PBE0-D3(BJ)/SMD//B3LYP-D4 with 12 explicit outer waters run on acid ionization C3H5N2⁺(aq) ⇌ H⁺(aq) + C3H4N2(aq), ligand, in any protonation state: imidazole (remark: the method's mean absolute error on like measurements is 1.6 log units) finished: pK_a at 25 °C = 5.4
HSE06 ΔSCF on r2SCAN+rVV10 geometries run on OH-terminated amorphous Al2O3 (7.2 OH nm⁻²), O atom (in CH3O3S; bonded to S, and to Al of the surface) of reacted MeSO3H (split into CH3O3S (on Al) and H (on O)), surface coverage 0.90 nm⁻² (remark: not checked against measurements; one small patch, and a learned potential made the glass; the surface is metastable, as it has a lower form; other products may be lower) finished: O 1s CLS w.r.t. the S-bound O site of gas-phase MsOH = -0.74 eV
ωB97M-V//ωB97X-D3(BJ) run on gas-phase dissociative electron attachment e⁻ + Se(NH2)(OiPr) → Se(OiPr) + NH2⁻ (remark: not checked against measurements) finished: thermochemical reaction threshold ΔE(0 K) = 1.87 eV
RPBE run on AlB2-type scandium diboride [P6/mmm] (remark: not checked against measurements) finished: Sharvin conductance per unit area through the (0001) plane = 0.666 ×10¹⁵ S/m², Sharvin conductance per unit area through the (10-10) plane = 0.755 ×10¹⁵ S/m², Sharvin conductance per unit area through the (11-20) plane = 0.750 ×10¹⁵ S/m², Sharvin conductance per unit area through the (10-11) plane = 0.736 ×10¹⁵ S/m², average Sharvin conductance per unit area over all plane orientations = 0.734 ×10¹⁵ S/m²
transition-state theory on rev-vdW-DF2//r2SCAN+rVV10 run on bare TiN(100) surface, reaction MoO2Cl2 → MoO2Cl* + Cl* at a full inhibitor layer of acetylacetone (enol) (bound by Hacac → C5H7O2* + ½ H2; 3.4 per nm²), in-plane cell area 1.78 nm², pressure of the gas 10 Pa (remark: not checked against measurements; with estimated vibrations) finished: log kb (base 10, backward reaction, s⁻¹) at 400 °C = 3.1
ωB97M-V/SMD//B3LYP-D4 run on NH4⁺-assisted Si–Ge cleavage by aqueous HF2⁻ in the Si(GeH3)(OH)2-GeH3 model of SiGe, extra explicit H2O: 3, etchant: 1 mol/L, preassociated, mechanism: associative (remark: this method missed its lab check; ωB97M-V's barriers for Ge and SiGe are far above those from measured etch rates) finished: maximum Gibbs energy rise from the reactants or any minimum to a later transition state at 25 °C = 42.3 kJ mol⁻¹, log10 of the Eyring rate constant per bond (s⁻¹) at 25 °C and 1 M preassociated etchant = 5.4
transition-state theory on r2SCAN+rVV10 run on bare Mo(110), reaction tBuCOOH → C5H9O* + O* + H* (in which further bonds part too; tBuCOOH = pivalic acid), 1.12 nm² cell, gas at 10 Pa (remark: this method missed its lab check on sticking probabilities; other bonds change too) finished: log₁₀ of the net reaction rate per surface site (s⁻¹) at 150 °C, side reactions ignored = 4.4, log₁₀ of the net reaction rate per surface site (s⁻¹) at 250 °C, side reactions ignored = 4.4, log₁₀ of the net reaction rate per surface site (s⁻¹) at 350 °C, side reactions ignored = 4.3, log₁₀ of the net reaction rate per surface site (s⁻¹) at 450 °C, side reactions ignored = 4.3
r2SCAN+rVV10//rev-vdW-DF2 run on SiClF adsorbed on Si-terminated t-WSi2(112) (remark: the same calculation in rev-vdW-DF2 missed its lab check) finished: ΔE_form (ref. HF(g), SiH4(g), HCl(g), H2(g)) = -2.85 eV